rVV10 gives Ni3Se4O2 [R3, rhombohedral] (remark: doubtful: the cell and its end members may not have kept one structure) a mixing energy relative to NiO2 and NiSe2 in the P-3m1 structure of 179.8 meV per atom.
HSE06 gives Ni3Se5O [R3, rhombohedral] (remark: doubtful: it includes the strain energy of another functional's geometry) a mixing energy relative to NiO2 and NiSe2 in the P-3m1 structure of 86.23 meV per atom.